Calculated properties

formula & case & theory & remark & thermochemical onset at 0 K [eV] \\
\hline
electron-induced ion-pair dissociation of gaseous Fe(C$_{6}$H$_{6}$)(C$_{4}$H$_{6}$) into C$_{6}$H$_{6}$⁺ and Fe(C$_{4}$H$_{6}$)⁻ & ligand: butadiene & ωB97M-V//ωB97X-D3(BJ) & not checked against measurements; the double hybrid and the other functionals disagree; a ground state's spin is unsure; spin-contaminated & 10.12 \\
gas-phase ion-pair formation e⁻ + GaMe2(hmds) → GaMe2⁺ + hmds⁻ + e⁻ & hmds: bis(trimethylsilyl)amido & B2GP-PLYP-D3(BJ)//ωB97X-D3(BJ) & not checked against measurements & 7.56 \\
gas-phase dissociative ionization e⁻ + LaPhCl2 → LaPhCl⁺ + Cl + 2 e⁻ & - & ωB97M-V//ωB97X-D3(BJ) & not checked against measurements & 10.63 \\
the gas-phase dissociative electron attachment e⁻ + Pt(CO)3(PMe3) → Pt(CO)2(PMe3)⁻ + CO & - & PBE0-D3(BJ)//ωB97X-D3(BJ) & not checked against measurements & 0.27 \\
gas-phase dissociative electron attachment e⁻ + AlCl2(StBu) → AlCl(StBu) + Cl⁻ & - & CCSD(T)//ωB97X-D3(BJ) & not checked against measurements & 1.48 \\
gas-phase dissociative electron attachment e⁻ + Sc(NH2)(OEt)2 → Sc(OEt)2 + NH2⁻ & - & CCSD(T)//ωB97X-D3(BJ) & not checked against measurements & 3.57 \\
the gas-phase dissociative ionization e⁻ + TeMe(NiPr2) → Te(NiPr2)⁺ + CH3 + 2 e⁻ & - & CCSD(T)//ωB97X-D3(BJ) & not checked against measurements; a ground state's spin is unsure & 9.09 \\
gas-phase dissociative ionization e⁻ + GaMe2(iPr-amd) → GaMe2 + iPr-amd⁺ (rearranged) + 2 e⁻ & iPr-amd: N,N'-diisopropylacetamidinato & ωB97M-V//ωB97X-D3(BJ) & not checked against measurements & 9.79 \\
gas-phase dissociative ionization e⁻ + TiF2(NMe2)2 → TiF2(NMe2) + NMe2⁺ (rearranged) + 2 e⁻ & - & B2GP-PLYP-D3(BJ)//ωB97X-D3(BJ) & not checked against measurements & 9.07 \\
gas-phase dissociative ionization e⁻ + Co(CO)2(NO)(PMe3) → Co(CO)2(PMe3) + NO⁺ + 2 e⁻ & - & r2SCAN-D4//ωB97X-D3(BJ) & not checked against measurements & 12.52 \\
the gas-phase ion-pair formation e⁻ + Ga(NMe2)3 → Ga(NMe2)2⁻ + NMe2⁺ (rearranged) + e⁻ & - & B2GP-PLYP-D3(BJ)//ωB97X-D3(BJ) & not checked against measurements & 7.37 \\
gas-phase reaction e + GeCl$_{4}$(NH$_{3}$) → NH$_{3}$⁺ + GeCl$_{4}$ + 2e & - & CCSD(T)//ωB97X-D3(BJ) & not checked against measurements & 10.24 \\
gas-phase dissociative ionization e⁻ + SnCl3(hfac) → SnCl3⁺ + hfac + 2 e⁻ & hfac: hexafluoroacetylacetonato & r2SCAN-D4//ωB97X-D3(BJ) & not checked against measurements & 11.72 \\